Simulation summary

According to r2SCAN+rVV10, the reaction N-H* + Cu(acac)2 → N-Cu(acac)* + Hacac (first ligand exchange) on β-phase Si3N4(0001) with surface group densities of 6.0 nm⁻² (NH2) and 6.0 nm⁻² (NH) (1.50 nm² surface cell) has a r(Cu-N), bond formed, in the product geometry of 1.95 angstrom.